BaAg6O4 (Pnna) by r2SCAN -> electron density-of-states effective mass 1.4 m₀, conduction-band effective DOS at 300 K 4.2e+19 per cm³, energy separation to the next conduction band 0.27 eV, effective mass of holes 2.7 m₀, density of states effective mass of holes 3.3 m₀, hole effective density of states (Nv) at 300 K 1.5e+20 per cm³
orthorhombic TaCrAl (Amm2) by r2SCAN -> density of electronic states at εF 0.56 per eV per atom
monoclinic NiCrO4 (nickel chromate) (C2/m) by HSE06 -> theoretical band-gap energy 3.19 eV
CaMgIn2 (Fm-3m) by r2SCAN -> ratio of absorption cross-section to particle volume for a small sphere suspended in water at wavelengths of 400 to 700 nm 20 μm²/μm³, ratio of absorption cross-section to particle volume for a small sphere suspended in water at wavelengths of 700 to 1350 nm 2.2 μm²/μm³
tetragonal In2Ga8Al (P4/mmm) by r2SCAN -> volume per atom 20.3 Å^3/atom
tetragonal Sc2RuGe2 (P4/mbm) by r2SCAN -> average interband ε₂ between 800 and 2500 nm 18
monoclinic Ba2Pt6SnSb (C2/m) by r2SCAN -> Bader volume averaged over Ba sites 26.7 Å^3, Bader volume averaged over Pt sites 24.3 Å^3, Bader volume averaged over Sn sites 19.9 Å^3, Bader volume averaged over Sb sites 21.7 Å^3
monoclinic Ba2ScNpO6 (C2/m) by r2SCAN -> electron effective mass m* 3.50 m₀